[r2SCAN] AuCo2Hf5 (space group I4/mcm): permittivity at 633 nm (ε1) = -2.4, permittivity at 633 nm (ε2) = 24
[r2SCAN] SnMg14Si (space group P-6m2): permittivity at 633 nm (ε1) = -34, permittivity at 633 nm (ε2) = 21
[r2SCAN] InPtRh (space group P6_3/mmc): permittivity at 633 nm (ε1) = -4.6, permittivity at 633 nm (ε2) = 22
[r2SCAN] NiYB4 (space group Cmmm): permittivity at 633 nm (ε1) = 4.8, permittivity at 633 nm (ε2) = 12
[r2SCAN] PtCo2MnN (space group P4/mmm): permittivity at 633 nm (ε1) = 5.7, permittivity at 633 nm (ε2) = 20
[r2SCAN] Ti5As2S (space group Pbam): permittivity at 633 nm (ε1) = -0.34, permittivity at 633 nm (ε2) = 21
[r2SCAN] SnAu2U (space group I4/mmm): permittivity at 633 nm (ε1) = -13, permittivity at 633 nm (ε2) = 22
[r2SCAN] Ni5Zr3 (space group Cmcm): permittivity at 633 nm (ε1) = -2.7, permittivity at 633 nm (ε2) = 27
[r2SCAN] SrLaPt10 (space group Pmmm): permittivity at 633 nm (ε1) = -8.0, permittivity at 633 nm (ε2) = 25
[r2SCAN] Ca8PtAu2 (space group C2/m): permittivity at 633 nm (ε1) = -8.8, permittivity at 633 nm (ε2) = 8.9
[r2SCAN] NbZrB4 (space group P6/mmm): permittivity at 633 nm (ε1) = -8.2, permittivity at 633 nm (ε2) = 16
[r2SCAN] La3NiIr2Zn3 (space group P-62m): permittivity at 633 nm (ε1) = -1.3, permittivity at 633 nm (ε2) = 25